Compound, Symmetry, Theory, Remark, Compression modulus [GPa]
Zn3Pd6Mo2Cr, Cmmm, SevenNet-l3i5 (machine-learned potential), not the ground state; doubtful: it relaxed to a cell whose proportions differ from the given one's by over 8%, 156
La2BaSe3, P-3m1, PET-MAD-S 1.6 (machine-learned potential), -, 62
CoGe4, Ccce, r²SCAN, doubtful, 105
Ti4SiC2As, P-6m2, PBEsol, -, 178
V2W2CN3, Pm, PET-MAD-S 1.6 (machine-learned potential), -, 280
ordered CuIn0.5Al0.5SeS, P1, PET-MAD-S 1.6 (machine-learned potential), -, 67
CaS2, I4/mcm, LDA, -, 69
Sr2AsPS6, R3, MACE-MPA-0+D3(BJ) (machine-learned potential), -, 29